Crystal & Symmetry & Case & Theory & Remark & Result \\
\hline
rhombohedral Bi2Se3 & R-3m & As on Se's site, on the 6c site with 3 Bi neighbours at a mean 2.85 Å, in the growth that favours it most, with chemical potentials relative to the elements of 0 eV for As and -0.67 eV for Se & r2SCAN+rVV10 with HSE06 band edges & not checked against measurements & ΔE_f(q = +4) with the Fermi energy at the VBM 0.49 eV; ΔE_f(q = +3) with the Fermi energy at the VBM 0.70 eV; ΔE_f(q = +2) with the Fermi energy at the VBM 1.35 eV; ΔE_f(q = +1) with the Fermi energy at the VBM 0.95 eV; ΔE_f(q = -1) with the Fermi energy at the VBM 0.97 eV; formation energy with the Fermi level at midgap 0.57 eV \\
HfZrO₄ & P2₁, No. 4 & potassium interstitial, ordered phase of the alloy, optimal growth conditions for incorporation, K chemical potential -0.03 eV relative to its elemental reference & r2SCAN with HSE06 band edges + a polaron self-interaction correction & a lower state may be missing; not checked against measurements & ΔE_f(q = 0) with the Fermi energy at the VBM 7.20 eV \\
tetragonal perovskite BaTiO₃ & - & copper at the titanium position, at the chemical-potential limit giving the lowest formation energy, Δμ(Cu) = -0.47 eV, Δμ(Ti) = -8.88 eV (elemental references) & r2SCAN with HSE06 band edges & the perfect host is probably unstable at 0 K; not converged with the cell's size; not checked against measurements & ΔE_f(q = +1) with the Fermi energy at the VBM 1.55 eV \\
monoclinic HfO2 & P21/c & P on O's site, on the 4e site with 3 Hf + 1 O neighbours at a mean 2.19 Å, with the pure elements as reservoirs & DFT-HSE06 & an unsure finite-size correction; not checked against measurements & ΔE_f(q = +7) with the Fermi energy at the VBM -9.88 eV \\